According to r2SCAN, Au4 Sc5 Ti1 (P4/mmm, no. 123) has a nearest neighbours (Sc–Au) of 2.92 Å and a nearest neighbours (Sc–Ti) of 3.05 Å.
According to r2SCAN, Ge1 Hf5 Sn3 (P6₃/mcm, no. 193) has an interband ε2 (3 eV) of 15 and an interband ε2 (5 eV) of 13.
According to r2SCAN, Al1 Co2 Pt2 Ti2 Zn1 (P4̄m2, no. 115) has a states at the Fermi level of 0.34 per eV per atom.
At the r2SCAN level, Co1 Cu4 Sc5 (P4/mmm, no. 123) shows a mean Bader charge (Sc) of 1.48 e, a mean Bader charge (Co) of -1.55 e and a mean Bader charge (Cu) of -1.46 e.
At the r2SCAN level, Cu1 Mg3 Sn1 (Pmma, no. 51) shows a bulk modulus of 51 GPa.
At the r2SCAN+rVV10 level, Ba1 Br6 Cs2 Sr1 (P2₁/c, no. 14) shows an energy above hull of 45 meV/atom, a cohesive energy of 3.75 eV/atom and a density of 3.85 g/cm³.
According to r2SCAN, V2RuB2 (Cmmm) has a formation energy of -0.7 eV/atom.
At the r2SCAN level, S8 Ti4 V1 (R3̄m, no. 166) shows a field gradient Vzz (V) of 1.00 ×10²¹ V/m², a field gradient's asymmetry (V) of 0.00, a quadrupole coupling size (V) of 1.26 MHz and a highest NQR line (V) of 0.270 MHz.
According to r2SCAN+U+rVV10, Mn2(TeO3)Br2 (P21/m) has a nearest neighbours (O–Te) of 1.88 Å, a nearest neighbours (Mn–O) of 2.10 Å and a nearest neighbours (Mn–Br) of 2.60 Å.
At the r2SCAN+rVV10 level, Sb1 Se7 Sn4 (Cm, no. 8) shows a mean Bader charge (Sn) of 1.08 e, a mean Bader charge (Sb) of 1.01 e and a mean Bader charge (Se) of -0.76 e.
According to r2SCAN+rVV10 shifted to the HSE06 gap, C18H9Cl2N3O3 (P-1) has a refractive index at long wavelengths of 1.79, an electronic permittivity of 3.20, a refractive index at 589 nm of 1.83, a birefringence at long wavelengths of 0.358, a birefringence at 589 nm of 0.403 and a Abbe number of 23.
At the r2SCAN+rVV10 level, C₁₄H₁₈Ag₂I₄N₂ (P1̄, no. 2) shows a shear modulus of 4.1 GPa, a Young's modulus of 11.2 GPa, a Poisson ratio of 0.36, a density of 2.97 g/cm³, a hydrostatic bulk modulus of 12.7 GPa and a universal anisotropy index of 5.2.
At the r2SCAN shifted to the HSE06 gap level, DyYCu2O2Se2 (P4mm) (remark: 4f levels left out) shows a calculated onset above band gap of 0.05 eV, an onset of direct absorption at 10 per μm of 3.48 eV, a direct absorption at 589 nm of 0.00 per μm and an efficiency of an ideal solar cell 0.5 μm thick by direct absorption of 12.4 %.
According to r2SCAN shifted to the HSE06 gap, NaPuF4 (P4/mmm) has an onset of direct absorption at 1 per μm of 4.19 eV, a calculated onset above band gap of 0.68 eV, an onset of direct absorption at 10 per μm of 6.12 eV, a direct absorption at 589 nm of 0.00 per μm and an efficiency of an ideal solar cell 0.5 μm thick by direct absorption of 0.1 %.
At the r2SCAN+U level, layered LiFe(SO₄)(OH) shows a shear modulus of 31.6 GPa, a Young's modulus of 80.0 GPa, a Poisson ratio of 0.26, a density of 3.18 g/cm³, a hydrostatic bulk modulus of 50.9 GPa and a universal anisotropy index of 0.81.
According to r2SCAN with spin–orbit coupling, C13H17ClN4O4 (P21) has a valence spin splitting of 0.00 meV and a conduction spin splitting of 0.00 meV.